First-principles data

Within r²SCAN, CaCu4Al6 [P-6m2] is found to have a σ_abs/V for a small spherical nanoparticle in water at λ = 400–700 nm of 11 μm²/μm³ and a σ_abs/V for a small spherical nanoparticle in water at λ = 700–1350 nm of 3.7 μm²/μm³. MgGeP [P-3m1] was studied in r²SCAN, where its σ_abs/V for a small spherical nanoparticle in water at λ = 400–700 nm equals 5.1 μm²/μm³ and its σ_abs/V for a small spherical nanoparticle in water at λ = 700–1350 nm equals 5.0 μm²/μm³. Within r²SCAN, Sc2Ga3Si2 [C2/m] is found to have a σ_abs/V for a small spherical nanoparticle in water at λ = 400–700 nm of 10 μm²/μm³ and a σ_abs/V for a small spherical nanoparticle in water at λ = 700–1350 nm of 3.5 μm²/μm³. PtBi2Se [R-3m] was studied in r²SCAN+rVV10, where its σ_abs/V for a small spherical nanoparticle in water at λ = 400–700 nm equals 10 μm²/μm³ and its σ_abs/V for a small spherical nanoparticle in water at λ = 700–1350 nm equals 4.0 μm²/μm³. Within r²SCAN, Ca3MgPd4 [P4/mmm] is found to have a σ_abs/V for a small spherical nanoparticle in water at λ = 400–700 nm of 37 μm²/μm³ and a σ_abs/V for a small spherical nanoparticle in water at λ = 700–1350 nm of 4.4 μm²/μm³. VNi4Cu3 [I4/mmm] was studied in r²SCAN, where its σ_abs/V for a small spherical nanoparticle in water at λ = 400–700 nm equals 11 μm²/μm³ and its σ_abs/V for a small spherical nanoparticle in water at λ = 700–1350 nm equals 2.3 μm²/μm³. Within r²SCAN, SrRh6SiP3 [P-6m2] is found to have a σ_abs/V for a small spherical nanoparticle in water at λ = 400–700 nm of 13 μm²/μm³ and a σ_abs/V for a small spherical nanoparticle in water at λ = 700–1350 nm of 5.2 μm²/μm³. Within r²SCAN, Rh3Pd2 [R-3m] is found to have a σ_abs/V for a small spherical nanoparticle in water at λ = 400–700 nm of 7.8 μm²/μm³ and a σ_abs/V for a small spherical nanoparticle in water at λ = 700–1350 nm of 1.5 μm²/μm³. Within r²SCAN, Nb3Pd2 [I4/mmm] is found to have a σ_abs/V for a small spherical nanoparticle in water at λ = 400–700 nm of 13 μm²/μm³ and a σ_abs/V for a small spherical nanoparticle in water at λ = 700–1350 nm of 3.2 μm²/μm³. Within r²SCAN, YTiIr2Ga [I-4m2] is found to have a σ_abs/V for a small spherical nanoparticle in water at λ = 400–700 nm of 12 μm²/μm³ and a σ_abs/V for a small spherical nanoparticle in water at λ = 700–1350 nm of 6.4 μm²/μm³. Within r²SCAN+rVV10, AuGa2Te4 [P-42m] is found to have a σ_abs/V for a small spherical nanoparticle in water at λ = 400–700 nm of 7.1 μm²/μm³ and a σ_abs/V for a small spherical nanoparticle in water at λ = 700–1350 nm of 9.4 μm²/μm³. Within r²SCAN, Sr2Pd6AlSi [C2/m] is found to have a σ_abs/V for a small spherical nanoparticle in water at λ = 400–700 nm of 19 μm²/μm³ and a σ_abs/V for a small spherical nanoparticle in water at λ = 700–1350 nm of 7.3 μm²/μm³. Within r²SCAN, Ce6Mg23Sb [Fm-3m] is found to have a σ_abs/V for a small spherical nanoparticle in water at λ = 400–700 nm of 18 μm²/μm³ and a σ_abs/V for a small spherical nanoparticle in water at λ = 700–1350 nm of 4.9 μm²/μm³. La2TiRh4As3 [P-4m2] was studied in r²SCAN, where its σ_abs/V for a small spherical nanoparticle in water at λ = 400–700 nm equals 11 μm²/μm³ and its σ_abs/V for a small spherical nanoparticle in water at λ = 700–1350 nm equals 5.1 μm²/μm³. half-Heusler DyPtBi was studied in r²SCAN, where its σ_abs/V for a small spherical nanoparticle in water at λ = 400–700 nm equals 11 μm²/μm³ and its σ_abs/V for a small spherical nanoparticle in water at λ = 700–1350 nm equals 2.4 μm²/μm³. Cu2AgAu [Cm] was studied in r²SCAN, where its σ_abs/V for a small spherical nanoparticle in water at λ = 400–700 nm equals 30 μm²/μm³ and its σ_abs/V for a small spherical nanoparticle in water at λ = 700–1350 nm equals 1.4 μm²/μm³. Within r²SCAN, Ba2Au7In [P-4m2] is found to have a σ_abs/V for a small spherical nanoparticle in water at λ = 400–700 nm of 29 μm²/μm³ and a σ_abs/V for a small spherical nanoparticle in water at λ = 700–1350 nm of 5.5 μm²/μm³. Mg6PdSn2 [P-62m] was studied in r²SCAN, where its σ_abs/V for a small spherical nanoparticle in water at λ = 400–700 nm equals 11 μm²/μm³ and its σ_abs/V for a small spherical nanoparticle in water at λ = 700–1350 nm equals 3.5 μm²/μm³. Th2PtP2 [P63/mmc] was studied in r²SCAN, where its σ_abs/V for a small spherical nanoparticle in water at λ = 400–700 nm equals 16 μm²/μm³ and its σ_abs/V for a small spherical nanoparticle in water at λ = 700–1350 nm equals 5.4 μm²/μm³. Within r²SCAN, Ta [Pm-3n] is found to have a σ_abs/V for a small spherical nanoparticle in water at λ = 400–700 nm of 13 μm²/μm³ and a σ_abs/V for a small spherical nanoparticle in water at λ = 700–1350 nm of 3.6 μm²/μm³. Within r²SCAN, ScNiB4 [Pbam] is found to have a σ_abs/V for a small spherical nanoparticle in water at λ = 400–700 nm of 15 μm²/μm³ and a σ_abs/V for a small spherical nanoparticle in water at λ = 700–1350 nm of 8.0 μm²/μm³. Within r²SCAN, MgAg2ZnGa2 [P21/m] is found to have a σ_abs/V for a small spherical nanoparticle in water at λ = 400–700 nm of 9.8 μm²/μm³ and a σ_abs/V for a small spherical nanoparticle in water at λ = 700–1350 nm of 3.1 μm²/μm³. SrRuSn4 [I4/mcm] was studied in r²SCAN, where its σ_abs/V for a small spherical nanoparticle in water at λ = 400–700 nm equals 10 μm²/μm³ and its σ_abs/V for a small spherical nanoparticle in water at λ = 700–1350 nm equals 6.7 μm²/μm³. AcRePO [P4/nmm] was studied in r²SCAN, where its σ_abs/V for a small spherical nanoparticle in water at λ = 400–700 nm equals 15 μm²/μm³ and its σ_abs/V for a small spherical nanoparticle in water at λ = 700–1350 nm equals 8.7 μm²/μm³.